Computed values

PET-OMAD-S (machine-learned potential) run on In3Te4 in No. 166, neutral Te self-interstitial (Te(i)), tellurium-rich, 28 atoms/cell (remark: doubtful: it includes the strain energy of another functional's geometry) finished: ΔEf = 1.38 eV
PBE run on TaNbVN3 in No. 38, neutral vanadium vacancy defect (Va(V)), vs. pure elements, 30 atoms/cell finished: ΔEf = 3.90 eV
PBEsol run on MgB2TiO6 in R-3, neutral Mg-on-Ti antisite, 40-atom cell, from the pure elements finished: ΔEf = 5.89 eV
PBE run on HfZrTiN3 in P3m1, neutral N vacancy (next to 3 Ti and 3 Zr), 24-atom cell, from the pure elements finished: ΔEf = 2.86 eV
PBEsol run on hexagonal antiperovskite LiBa3N, neutral N vacancy defect (VN), vs. pure elements, 30 atoms/cell (remark: doubtful: two programs disagree under PBEsol) finished: ΔEf = 2.26 eV
PET-MAD-S 1.6 (machine-learned potential) run on WMoSe2Te2 in No. 156, neutral interstitial H (H(i)), vs. pure elements, 24 atoms/cell (remark: doubtful: it includes the strain energy of another functional's geometry) finished: ΔEf = 0.46 eV
PBE+D3(BJ) run on Ba2OTe in No. 12, neutral Te vacancy defect (VTe), 36-atom supercell, +0.75% in-plane biaxial strain, (11-20)-oriented in the ordered crystal's frame, pure-element reservoirs (remark: doubtful: it includes the strain energy of another functional's geometry) finished: ΔEf = 3.51 eV
r2SCAN run on manganese sulfide (MnS) in No. 166, neutral S self-interstitial (S(i)), manganese-rich, 28 atoms/cell (remark: doubtful: it includes the strain energy of another functional's geometry) finished: ΔEf = 5.66 eV
PBEsol run on lanthanum aluminate (LaAlO3) in No. 74, neutral O self-interstitial (O(i)), vs. pure elements, 40 atoms/cell finished: ΔEf = 2.39 eV
PBEsol run on zinc-blende InSb in F-43m, neutral Sb vacancy, 32-atom cell, In-rich finished: ΔEf = 2.34 eV
rSCAN run on ZnMgSeTe in No. 156, neutral Mg antisite on the Zn site (MgZn), vs. pure elements, 36 atoms/cell (remark: doubtful: it includes the strain energy of another functional's geometry) finished: ΔEf = -1.48 eV
r2SCAN run on ordered Ge0.25Si0.75O2 in No. 65, neutral O vacancy defect (VO) (site 3 of 3), vs. pure elements, 24 atoms/cell (remark: doubtful: it includes the strain energy of another functional's geometry) finished: ΔEf = 6.90 eV